{"formula": "orthorhombic Cs2NaInBi2", "sg": "#72", "xc": "PBE", "ΔH_f [eV atom⁻¹]": -0.42}
{"formula": "Ba3V2S8", "sg": "R-3m", "case": "no spin", "xc": "PBE", "ΔH_f [eV atom⁻¹]": -1.21}